First-principles data

HSE06 ΔSCF on r2SCAN geometries gives Na on Cd's site in zinc-blende CdTe in F-43m (charge -1, atom: Cd with 4 Te at 2.79 to 2.86 Å, 4.7 Å from the defect) (remark: such values missed their lab check, which had only other elements) a change in cadmium 3d binding energy from its perfect-crystal value of -0.31 eV.